First-principles data

Task: estimate the DFT-r2SCAN result for tetragonal ordered CdSi0.5Ge0.5As2 (I-4).
Answer: a 5.953 Å and unit cell dimension c 11.13 Å

Q: What does DFT-PBEsol give for vanadium at the niobium position in R-Nb2O5 (C2/m) (1 out of 8)?
A: The a is 12.73 Å, the unit cell dimension b is 3.789 Å, the unit cell dimension c is 3.949 Å, the doped-site bond distance d_avg, averaged over the 6 nearest neighbours is 1.917 Å and the lattice volume change on a per-atom basis is -1.830 %.

Q: What does DFT-PBE give for W (Im-3m)?
A: The a is 3.182 Å, the density ρ is 18.96 g cm⁻³, the average nearest-neighbor distance ⟨d_NN⟩ is 2.755 Å and the shortest nearest-neighbor distance is 2.755 Å.
When W (Im-3m) is measured, a = 3.16 Å (powder, Debye-Scherrer X-ray diffraction) and the density is 19.3 g/cm³ (bcc, wire).

Task: estimate the DFT-PBE result for trigonal AuBiCuSn (P3m1).
Answer: a 4.449 Å and unit cell dimension c 5.353 Å

Task: estimate the DFT-PBEsol result for hafnium at the yttrium position (Hf_Y) (site 1 of 2) in monoclinic ordered YSc0.5In0.5N2 (P2/m) (1 out of 8).
Answer: a 5.721 Å, unit cell dimension b 3.330 Å, unit cell dimension c 5.781 Å, doped-site bond distance d_avg, averaged over the 6 nearest neighbours 2.262 Å and lattice volume change on a per-atom basis -1.503 %

Q: What does DFT (LDA) give for Ba2TiSnO6 (Fm-3m)?
A: The a is 8.027 Å.

Q: What does DFT-PBEsol give for SrNb3O6 (R3m)?
A: The a is 12.00 Å and the unit cell dimension c is 2.827 Å.

Q: What does DFT-PBEsol give for a sheet of InSb2Se4Br?
A: The a is 3.978 Å, the unit cell dimension b is 17.21 Å, the average nearest-neighbor distance ⟨d_NN⟩ is 2.688 Å, the out-of-plane distance between the outermost atoms is 5.779 Å and the average distance from In to its 6 nearest neighbors is 2.780 Å.